Crystal; Theory; Remark; Breaking Mo-Br bond distance at the TS [Å]; abs(ν_imag) at the TS, rigid slab [cm⁻¹]; q_ads(TS), net Bader charge [e]; ΔE_ZPE‡ for the forward reaction [eV]
the reaction MoO2Br* → MoO2* + Br* on Mo(111); rev-vdW-DF2; -; 3.65; 37; -1.93; -0.01
elementary step MoBr4* + * → MoBr3* + Br* on tetragonal MoSi2(112) with Si termination; rev-vdW-DF2; it probably has a faster way to split; 3.20; 44; -1.16; -0.01